DFT results

Calculations on orthorhombic Ga1 N2 Y1 (#33) with r2SCAN meta-GGA yield an incompressibility of 145 GPa. When Ba2TiSi2O8 (P4bm) is measured, the bulk modulus is 77.6 GPa (fresnoite, 298 K, adiabatic). With DFT (PBEsol), we obtain for fresnoite (Ba₂TiSi₂O₈) an incompressibility of 87 GPa. Calculations on BaOsSi (P4/nmm) with r2SCAN meta-GGA yield an incompressibility of 25 GPa. Calculations on tetragonal Ga5 Rh1 (#140) with r2SCAN meta-GGA yield an incompressibility of 97 GPa. Calculations on W3B2 (I41/amd) with r2SCAN meta-GGA yield an incompressibility of 350 GPa. With r2SCAN meta-GGA, we obtain for SrZnOTe (Cmcm) an incompressibility of 48 GPa. Calculations on triclinic O11 Si4 V2 (#2) with r2SCAN+U yield an incompressibility of 93 GPa. With r2SCAN meta-GGA, we obtain for Ni4SnAs3 (P-6m2) an incompressibility of 142 GPa.